Ga-Zn-O in the amorphous phase (Ga:Zn at. ratio 1:2), Zn atom (neighbours O at 1.91, 1.93 and 2.03 Å; H at 1.60 Å; nearest metal Zn at 2.61 Å; 1.6 Å from the defect) at interstitial H (charge -1; as H on metal; nearest metals Zn at 1.6 Å, Zn at 1.6 Å, Zn at 2.6 Å, Zn at 2.8 Å and Zn at 3.5 Å) by LAK ΔSCF on r²SCAN geometries (remark: not checked against measurements; a learned potential made the glass; usually not the lowest form at this charge; includes a lasting rearrangement of the glass; without the cell's charged background, about 0.2 eV higher per unit of positive charge) => Zn 2p XPS binding energy shift vs. the mean over Zn atoms in the defect-free film -0.10 eV
amorphous multicomponent oxide with In, Ga and Zn cations in a mole ratio of 5:1:6, Zn atom (neighbours O at 1.94, 1.96, 1.98 and 2.06 Å; nearest metal Zn at 2.92 Å; 2.43 Å from the defect) at interstitial H (charge +1; as a hydroxyl; nearest metals Zn at 2.4 Å, Zn at 2.5 Å, In at 2.5 Å, Zn at 2.5 Å and Ga at 2.6 Å) by LAK ΔSCF on r²SCAN geometries (remark: not checked against measurements; a learned potential made the glass; without the cell's charged background, about 0.2 eV higher per unit of positive charge) => Zn 2p XPS binding energy shift vs. the mean over Zn atoms in the defect-free film 0.40 eV
InGaZnO4 quenched into the amorphous state at 270 K ps⁻¹, Zn atom (with a share of the trapped electrons; neighbours O at 1.85, 2.08 and 2.13 Å; nearest metal In at 2.53 Å; 4.87 Å from the defect) at interstitial H (charge -1; as a hydroxyl; nearest metals Zn at 2.1 Å, Ga at 2.3 Å, Ga at 2.5 Å, In at 2.9 Å and In at 3.2 Å) by LAK ΔSCF on r²SCAN geometries (remark: not checked against measurements; a learned potential made the glass; metals trap two of the electrons, and in HSE06 such forms are almost never as stable as charge +1; includes a lasting rearrangement of the glass; without the cell's charged background, about 0.2 eV higher per unit of positive charge) => Zn 2p XPS binding energy shift vs. the mean over Zn atoms in the defect-free film 0.35 eV
amorphous In-Ga-Zn oxide (In:Ga:Zn = 1:1:2), nearest metal to an H on metal at an O vacancy holding one H (charge -1; with two electrons trapped on metals) by LAK ΔSCF on r²SCAN geometries (remark: not checked against measurements; a learned potential made the glass; without the cell's charged background, about 0.2 eV higher per unit of positive charge; most sites may ionize in a larger cell; most sites include a lasting rearrangement of the glass; most sites are probably less stable than at charge +1) => Zn 2p core-level shift (CLS) averaged over 7 Zn sites and referenced to the mean Zn binding energy in the defect-free film 0.16 eV, minimum Zn 2p core-level shift (CLS) across 7 Zn sites, referenced to the mean Zn binding energy in the defect-free film -0.31 eV, Zn 2p chemical shift with respect to the average Zn 2p binding energy in the defect-free film, highest of 7 sites where that atom is zinc 0.49 eV